Simulation summary

H + Lu system (two neutral atoms in free space), lowest-lying state found, measured from the free-atom dissociation limit by scalar-relativistic CCSD(T) (remark: not checked against measurements) => E_int at R = 0.3 Å 483.3 eV, E_int at R = 0.35 Å 329.3 eV, E_int at R = 0.4 Å 232.8 eV, E_int at R = 0.45 Å 168.5 eV, E_int at R = 0.5 Å 123.9 eV, E_int at R = 0.6 Å 69.38 eV
Mn + Cs system (two neutral atoms in free space), lowest-lying state found, measured from the free-atom dissociation limit by scalar-relativistic Hartree-Fock (remark: not checked against measurements) => E_int at R = 0.7 Å 670.1 eV, E_int at R = 0.8 Å 423.9 eV, E_int at R = 0.9 Å 273.7 eV, E_int at R = 1 Å 175.6 eV, E_int at R = 1.1 Å 117.1 eV, E_int at R = 1.2 Å 80.07 eV
an isolated pair of neutral Ag and Te atoms, lowest electronic state found, relative to the separate atoms by scalar-relativistic LDA (remark: not checked against measurements) => E_int at R = 0.35 Å 9104.0 eV, E_int at R = 0.4 Å 6310.6 eV, E_int at R = 0.45 Å 4576.3 eV, E_int at R = 0.5 Å 3403.4 eV, E_int at R = 0.6 Å 1930.5 eV, E_int at R = 0.7 Å 1113.5 eV
S + Ar system (two neutral atoms in free space), lowest-lying state found, measured from the free-atom dissociation limit by scalar-relativistic PBE0 (remark: not checked against measurements) => E_int at R = 1.6 Å 5.496 eV, E_int at R = 1.8 Å 2.579 eV, E_int at R = 2 Å 1.566 eV, E_int at R = 2.2 Å 1.313 eV, E_int at R = 2.4 Å 0.732 eV, E_int at R = 2.6 Å 0.358 eV
F + Hg system (two neutral atoms in free space), lowest-lying state found, measured from the free-atom dissociation limit by scalar-relativistic Hartree-Fock (remark: not checked against measurements) => E_int at R = 2 Å -0.364 eV
Sb + Xe system (two neutral atoms in free space), lowest-lying state found, measured from the free-atom dissociation limit by scalar-relativistic MP2 (remark: not checked against measurements) => E_int at R = 1.4 Å 71.94 eV, E_int at R = 1.5 Å 51.10 eV, E_int at R = 1.6 Å 36.39 eV, E_int at R = 1.8 Å 18.48 eV, E_int at R = 2 Å 9.490 eV, E_int at R = 2.2 Å 5.081 eV
Sr + Cs system (two neutral atoms in free space), lowest-lying state found, measured from the free-atom dissociation limit by scalar-relativistic MP2 (remark: not checked against measurements; less sure, as one determinant describes the pair poorly) => E_int at R = 0.6 Å 1738.1 eV
Fe + Cd system (two neutral atoms in free space), lowest-lying state found, measured from the free-atom dissociation limit by scalar-relativistic LDA (remark: not checked against measurements) => E_int at R = 1.3 Å 38.29 eV, E_int at R = 1.4 Å 25.14 eV, E_int at R = 1.5 Å 16.16 eV, E_int at R = 1.6 Å 10.34 eV, E_int at R = 1.8 Å 3.825 eV, E_int at R = 2 Å 0.890 eV
an isolated pair of neutral He and Hf atoms, lowest electronic state found, relative to the separate atoms by scalar-relativistic Hartree-Fock (remark: not checked against measurements; lacks spin-orbit coupling, which matters here) => E_int at R = 2 Å 0.831 eV, E_int at R = 2.2 Å 0.643 eV, E_int at R = 2.4 Å 0.482 eV, E_int at R = 2.6 Å 0.349 eV, E_int at R = 2.8 Å 0.245 eV, E_int at R = 3 Å 0.169 eV
an isolated pair of neutral Kr and Au atoms, lowest electronic state found, relative to the separate atoms by scalar-relativistic CCSD(T) (remark: not checked against measurements) => E_int at R = 0.5 Å 3356.0 eV, E_int at R = 0.6 Å 1789.5 eV, E_int at R = 0.7 Å 1037.0 eV, E_int at R = 0.8 Å 629.6 eV, E_int at R = 0.9 Å 387.7 eV, E_int at R = 1 Å 241.2 eV
Ga + Cd system (two neutral atoms in free space), lowest-lying state found, measured from the free-atom dissociation limit by scalar-relativistic CCSD(T) (remark: not checked against measurements) => E_int at R = 1.4 Å 28.48 eV, E_int at R = 1.5 Å 18.70 eV, E_int at R = 1.6 Å 12.31 eV, E_int at R = 1.8 Å 5.346 eV, E_int at R = 2 Å 2.201 eV, E_int at R = 2.2 Å 0.761 eV
C + Zn system (two neutral atoms in free space), lowest-lying state found, measured from the free-atom dissociation limit by scalar-relativistic r²SCAN (remark: not checked against measurements) => E_int at R = 0.9 Å 42.71 eV, E_int at R = 1 Å 26.81 eV, E_int at R = 1.1 Å 16.46 eV, E_int at R = 1.2 Å 9.668 eV, E_int at R = 1.3 Å 5.235 eV, E_int at R = 1.4 Å 2.393 eV
Ni + Ga system (two neutral atoms in free space), lowest-lying state found, measured from the free-atom dissociation limit by scalar-relativistic Hartree-Fock (remark: not checked against measurements) => E_int at R = 2 Å 1.835 eV
system of two uncharged Zn atoms in free space, lowest-lying state found, measured from the free-atom dissociation limit by scalar-relativistic CCSD(T) (remark: not checked against measurements) => E_int at R = 1.4 Å 17.12 eV, E_int at R = 1.5 Å 11.45 eV, E_int at R = 1.6 Å 7.747 eV, E_int at R = 1.8 Å 3.644 eV, E_int at R = 2 Å 1.761 eV, E_int at R = 2.2 Å 0.869 eV
C + Ar system (two neutral atoms in free space), lowest-lying state found, measured from the free-atom dissociation limit by scalar-relativistic PBE0 (remark: not checked against measurements) => E_int at R = 0.35 Å 766.1 eV, E_int at R = 0.4 Å 550.0 eV, E_int at R = 0.45 Å 409.1 eV, E_int at R = 0.5 Å 314.4 eV, E_int at R = 0.6 Å 198.3 eV, E_int at R = 0.7 Å 123.1 eV
an isolated pair of neutral Cu and I atoms, lowest electronic state found, relative to the separate atoms by scalar-relativistic r²SCAN (remark: not checked against measurements) => E_int at R = 1.3 Å 37.28 eV, E_int at R = 1.4 Å 22.76 eV, E_int at R = 1.5 Å 13.34 eV, E_int at R = 1.6 Å 7.175 eV, E_int at R = 1.8 Å 0.512 eV, E_int at R = 2 Å -2.177 eV